Computed values

Pd2PtSb3 [P6322]
functional: DFT (r2SCAN)
K_0: 122 GPa

Mg₁₂ReTe₁₆Zn₃ [I-43m, #217]
functional: r2SCAN+rVV10
K_0: 41 GPa

Rb4Sr2ZrNbO7N [Pc]
functional: r2SCAN+rVV10
K_0: 72 GPa

Ni₄TeZn₃ [P4/nmm, #129]
functional: DFT (r2SCAN)
K_0: 45 GPa

TaTe₂ [C2/m, #12]
functional: r2SCAN+D4
K_0: 39 GPa

GdBiV5O14(PO4) [P1]
functional: DFT (r2SCAN)
K_0: 30 GPa

GeHfK₂O₅ [Cmcm, #63]
functional: r2SCAN+rVV10
K_0: 117 GPa

Cs₂LiO₄P [Cmc2₁, #36]
functional: DFT (r2SCAN)
K_0: 33 GPa

AsSe₂TlZr₂ [P-6m2, #187]
functional: r2SCAN+rVV10
K_0: 58 GPa

Sc3Nb2N4S2 [R-3m]
functional: DFT (r2SCAN)
K_0: 86 GPa

AuNb₃Pd₂Pt₆ [C2/m, #12]
functional: DFT (r2SCAN)
K_0: 235 GPa

W4Co2InSn [Cmcm]
functional: DFT (r2SCAN)
K_0: 176 GPa

BCaO₃SbSr₂ [P6₃/mmc, #194]
functional: DFT (r2SCAN)
K_0: 59 GPa

GeO₆WZn [P312, #149]
functional: DFT (r2SCAN)
K_0: 156 GPa

Cs3P7 [P41]
functional: DFT (r2SCAN)
K_0: 12 GPa

ZnAl2SnSb4 [I-4]
functional: r2SCAN+rVV10
K_0: 54 GPa

Pb2HfO6 [Pbcn]
functional: DFT (r2SCAN)
K_0: 147 GPa

CaCu₆La₂ [P6/mmm, #191]
functional: DFT (r2SCAN)
K_0: 67 GPa

B₄Cs₃In₂N₄ [P3m1, #156]
functional: r2SCAN+rVV10
K_0: 29 GPa

RbCuGaSb2O8 [Pm]
functional: DFT (r2SCAN)
K_0: 114 GPa

Nb6Ni16Ge3As4 [R-3m]
functional: DFT (r2SCAN)
K_0: 217 GPa

AsHf₆Sc₃Te₂₃Ti₃ [P3, #143]
functional: DFT (r2SCAN)
K_0: 24 GPa

LiAl3As2S2 [Pmc21]
functional: r2SCAN+rVV10
K_0: 59 GPa

Pd6Ga2B [Fm-3m]
functional: DFT (PBEsol)
K_0: 183 GPa